DFT results

When an ordered monolayer of the phosphonic acid C11H25O4P (R-PO(OH)2 → RPO3H* + ½ H2, R = 11-hydroxyundecyl) on pristine Ni(111) (3.85 molecules per nm², 1 per cell) is calculated with rev-vdW-DF2 (remark: this kind of calculation missed its lab check), the d$_{SAM}$ (top uncoated-surface atom to top adsorbate atom, excl. H) is 12.4 Å.
We ran rev-vdW-DF2 on an ordered monolayer of the phosphonic acid C18H39O3P (R-PO(OH)2 → RPO3H* + H*, R = octadecyl, H* on a surface anion) on unfunctionalized RuO$_{2}$(110) (2.55 molecules per nm², 1 per cell) (remark: this kind of calculation missed its lab check; r2SCAN+rVV10's magnetism here may be an artefact; without spin, though the layer may be magnetic) and found that its d$_{SAM}$ (top uncoated-surface atom to top adsorbate atom, excl. H) is 12.5 Å.
We ran rev-vdW-DF2 on an ordered monolayer of the silanetriol C18H40O3Si (O-H* + R-Si(OH)3 → O-Si(OH)2R* + H2O, R = octadecyl) on hydroxylated (001) surface of monoclinic HfO$_{2}$, with 7.6 bridging OH per square nanometre (3.79 molecules per nm², 1 per cell) (remark: this kind of calculation missed its lab check; the silanes aren't cross-linked) and found that its d$_{SAM}$ (top uncoated-surface atom to top adsorbate atom, excl. H) is 16.8 Å.
We ran rev-vdW-DF2 on an ordered monolayer of the aminosilane C10H17NSi (O-H* + R-SiMe2(NMe2) → O-SiMe2R* + HNMe2, R = phenyl) on hydroxylated wurtzite ZnO(0001), with 5.6 bridging OH per nm² (2.22 molecules per nm², 2 per cell) (remark: this kind of calculation missed its lab check; the polar slab has an unscreened field) and found that its d$_{SAM}$ (top uncoated-surface atom to top adsorbate atom, excl. H) is 4.8 Å.
When an ordered monolayer of the phosphonic acid C7H9O3P (R-PO(OH)2 → RPO3H* + ½ H2, R = benzyl) on unfunctionalized NiAl(110) (4.33 molecules per nm², 2 per cell) is calculated with rev-vdW-DF2 (remark: this kind of calculation missed its lab check), the d$_{SAM}$ (top uncoated-surface atom to top adsorbate atom, excl. H) is 7.9 Å.
When an ordered monolayer of the carboxylic acid C12H25NO2 (R-COOH → RCOO* + ½ H2, R = 11-aminoundecyl) on pristine Cu(100) (4.51 molecules per nm², 2 per cell) is calculated with rev-vdW-DF2 (remark: this kind of calculation missed its lab check), the d$_{SAM}$ (top uncoated-surface atom to top adsorbate atom, excl. H) is 15.1 Å.
When an ordered monolayer of the sulfonic acid C12H26O3S (R-SO3H → RSO3* + H*, R = dodecyl, H* on a surface anion) on bare MgO(100) (4.55 molecules per nm², 2 per cell) is calculated with rev-vdW-DF2 (remark: this kind of calculation missed its lab check), the d$_{SAM}$ (top uncoated-surface atom to top adsorbate atom, excl. H) is 15.1 Å.
We ran rev-vdW-DF2 on an ordered monolayer of the phosphonic acid C10H6F17O3P (R-PO(OH)2 → RPO3H* + ½ H2, R = 1H,1H,2H,2H-perfluorodecyl) on pristine Ir(111) (3.14 molecules per nm², 2 per cell) (remark: this kind of calculation missed its lab check) and found that its d$_{SAM}$ (top uncoated-surface atom to top adsorbate atom, excl. H) is 13.5 Å.
When an ordered monolayer of the thiol C6H6S (R-SH → RS* + ½ H2, R = phenyl) on bare WC(0001), ending in W (3.42 molecules per nm², 1 per cell) is calculated with rev-vdW-DF2 (remark: this kind of calculation missed its lab check; a ring has leant over, and binds through its carbons), the d$_{SAM}$ (top uncoated-surface atom to top adsorbate atom, excl. H) is 4.1 Å.
We ran rev-vdW-DF2 on an ordered monolayer of the amine C12H27N (R-NH2 → RNH2*, R = dodecyl) on uncoated θ-TaN(0001) whose outermost layer is Ta (3.84 molecules per nm², 2 per cell) (remark: this kind of calculation missed its lab check) and found that its d$_{SAM}$ (top uncoated-surface atom to top adsorbate atom, excl. H) is 12.3 Å.
When an ordered monolayer of the carboxylic acid C11H5F17O2 (R-COOH → RCOO* + ½ H2, R = 1H,1H,2H,2H-perfluorodecyl) on bare Al(111) (2.9 molecules per nm², 1 per cell) is calculated with rev-vdW-DF2 (remark: this kind of calculation missed its lab check), the d$_{SAM}$ (top uncoated-surface atom to top adsorbate atom, excl. H) is 12.9 Å.
We ran rev-vdW-DF2 on an ordered monolayer of the carboxylic acid C5H10O2 (R-COOH → RCOO* + H*, R = butyl, H* on a surface anion) on adsorbate-free rutile-type TiO$_{2}$(110) (5.23 molecules per nm², 2 per cell) (remark: this kind of calculation missed its lab check; sensitive to the slab's thickness; not every molecule is bonded to the surface; protons moved, so the layer isn't quite the equation's product) and found that its d$_{SAM}$ (top uncoated-surface atom to top adsorbate atom, excl. H) is 6.7 Å.
We ran rev-vdW-DF2 on an ordered monolayer of the amine C18H39N (R-NH2 → RNH2*, R = octadecyl) on adsorbate-free rutile-type GeO$_{2}$(110) (4.2 molecules per nm², 3 per cell) (remark: this kind of calculation missed its lab check; sensitive to the slab's thickness; not every molecule is bonded to the surface) and found that its d$_{SAM}$ (top uncoated-surface atom to top adsorbate atom, excl. H) is 18.4 Å.
When an ordered monolayer of the carboxylic acid C13H23F3O2 (R-COOH → RCOO* + ½ H2, R = 12,12,12-trifluorododecyl) on pristine Pt(111) (3.75 molecules per nm², 1 per cell) is calculated with rev-vdW-DF2 (remark: this kind of calculation missed its lab check), the d$_{SAM}$ (top uncoated-surface atom to top adsorbate atom, excl. H) is 14.6 Å.
When an ordered monolayer of the phosphonic acid C6H7O3P (R-PO(OH)2 → RPO3H* + H*, R = phenyl, H* on a surface anion) on bare rutile SnO2(110) (4.66 molecules per nm², 2 per cell) is calculated with rev-vdW-DF2 (remark: this kind of calculation missed its lab check; sensitive to the slab's thickness; not every molecule is bonded to the surface; protons moved, so the layer isn't quite the equation's product), the d$_{SAM}$ (top uncoated-surface atom to top adsorbate atom, excl. H) is 6.5 Å.
We ran rev-vdW-DF2 on an ordered monolayer of the carboxylic acid C7H6O2 (R-COOH → RCOO* + ½ H2, R = phenyl) on unfunctionalized TiC(100) (4.29 molecules per nm², 2 per cell) (remark: this kind of calculation missed its lab check) and found that its d$_{SAM}$ (top uncoated-surface atom to top adsorbate atom, excl. H) is 6.9 Å.